First-principles data

## α-cristobalite SiO2(101) with a single-silanol density of 4.9 nm⁻², band of the scissor of CH2 bonded to C and Si (one mode per cell) at the reacting site after the step O-H* + Si(nPr)(OMe)3 → O-Si(nPr)(OMe)2* + MeOH, 1.6 nm² cell
PBEsol results
remark: not checked against measurements; the product may have lower forms
per-cell infrared absorption intensity for light polarized normal to the surface: 5.3 km/mol